{"formula": "CF3C(O)CC(CF3)O(ads) on Rh(100)", "xc": "optB88-vdW//rev-vdW-DF2", "remark": "the same calculation in rev-vdW-DF2 missed its lab check", "formation energy (against H2O(g), CH4(g), HF(g) and H2(g)) [eV]": 7.87}
{"formula": "interstitial O near the interface of amorphous Hf0.5Zr0.5O2 on amorphous SiO2", "case": "4.0 Å into the amorphous Hf0.5Zr0.5O2 from interface 1, bonded to 3 Hf + 1 O at charge +2, bonded to 1 Hf + 1 Si at charge -2, Fermi level at the VBM of amorphous Hf0.5Zr0.5O2, against O2 molecules", "xc": "HISS", "remark": "one site in one model; the defect moves or rebonds away from this site; not checked against measurements", "formation energy (charge 0) [eV]": 1.03}
{"formula": "AlH adsorbed on the (100) facet of NiAl with Al as the terminating layer", "xc": "rev-vdW-DF2", "remark": "this method missed its lab check", "formation energy (against Al(s) and H2(g)) [eV]": -0.77}
{"formula": "CH3CH2CH2C on η2-CuAl(001) with mixed Al/Cu termination (cell axes ordered b < c < a)", "xc": "r2SCAN+rVV10//rev-vdW-DF2", "remark": "the same calculation in rev-vdW-DF2 missed its lab check", "formation energy (against CH4(g) and H2(g)) [eV]": 3.59}
{"formula": "SiH2 adsorbed on Si-terminated Mo3Si(110) precovered with 17.7 F per nm²", "case": "in-plane cell area 1.35 nm²", "xc": "rev-vdW-DF2", "remark": "this method missed its lab check on clean surfaces; the surface itself rearranges; the layer rearranges into a higher form than its reference, and a lower one may exist; an adsorbed state may be short-lived", "formation energy (against SiH4(g) and H2(g)) [eV]": 1.38, "change in adsorption energy from the clean surface (positive if weaker) [eV]": 2.38}
{"formula": "amorphous indium tin zinc oxide (In:Sn:Zn = 4:1:1 in atomic ratio) with interstitial hydrogen", "case": "mean over 3 sites with 2 In around the hydroxyl's O, Fermi level at the conduction band minimum, against ½H2", "xc": "HSE06 hybrid DFT", "remark": "a learned potential made the glass; not checked against measurements", "formation energy (charge +1) [eV]": -1.00}
{"formula": "V_Ga near the interface of Al2SiO5 with the (0001) face of GaN", "case": "6.1 Å into GaN from interface 1, Ga-face (0001) GaN against Al2SiO5, site bonded to 4 N, E_F at the GaN VBM, μ_Ga from α-Ga", "xc": "r2SCAN meta-GGA", "remark": "one site in one model; a broken-symmetry spin state; not checked against measurements", "formation energy (charge +1) [eV]": 7.40}
{"formula": "CH3CH(CH2)CH3/Al3Ta(110) (Al-terminated, Al precoverage 17.2 nm⁻²)", "case": "in-plane cell area 1.4 nm²", "xc": "r2SCAN+rVV10//rev-vdW-DF2", "remark": "the same calculation in rev-vdW-DF2 missed its lab check on clean surfaces; the surface itself rearranges", "formation energy (against CH4(g) and H2(g)) [eV]": 2.82, "change in adsorption energy from the clean surface (positive if weaker) [eV]": 0.39}
{"formula": "SiH3SiH2SiH2 adsorbed on Si-terminated MnP-type RhSi(011) (axes b < a < c) precovered with 8.8 Cl per nm²", "case": "1.58 nm² cell", "xc": "RPBE//rev-vdW-DF2", "remark": "the same calculation in rev-vdW-DF2 missed its lab check on clean surfaces", "formation energy (against SiH4(g) and H2(g)) [eV]": 0.46, "change in adsorption energy from the clean surface (positive if weaker) [eV]": 0.92}
{"formula": "CHC adsorbed on Al/Co-terminated CoAl(110) precovered with 6.6 O per nm²", "case": "0.91 nm² cell", "xc": "RPBE//rev-vdW-DF2", "remark": "the same calculation in rev-vdW-DF2 missed its lab check on clean surfaces", "formation energy (against CH4(g) and H2(g)) [eV]": 2.95, "change in adsorption energy from the clean surface (positive if weaker) [eV]": -0.19}
{"formula": "SiHCl2 adsorbed on the Si-precovered (13.7 nm⁻²), Co/Si-terminated (100) surface of CoSi", "case": "in-plane cell area 1.17 nm²", "xc": "RPBE//rev-vdW-DF2", "remark": "the same calculation in rev-vdW-DF2 missed its lab check on clean surfaces", "formation energy (against HCl(g), SiH4(g) and H2(g)) [eV]": -1.95, "change in adsorption energy from the clean surface (positive if weaker) [eV]": 0.06}
{"formula": "SiH3SiHSiH3 adsorbed on Si-terminated CoSi2(111) precovered with 9.0 Cl per nm²", "case": "in-plane cell area 1.12 nm²", "xc": "rev-vdW-DF2", "remark": "this method missed its lab check on clean surfaces; the layer rearranges into a higher form than its reference, and a lower one may exist; may include a further rebuilding of the surface", "formation energy (against SiH4(g) and H2(g)) [eV]": 0.97}